Si-site Al complexed with H in the vicinity of the interface between SiO2 and basal-plane 4H-SiC, 0.6 Å from the SiO2/4H-SiC(0001) Si-face interface (interface 1), on the 4H-SiC side by r2SCAN meta-GGA (remark: one site in one model; shallow levels aren't counted; its depth differs with its charge) -> thermodynamically stable charge state over the entire 4H-SiC band gap 0.00 e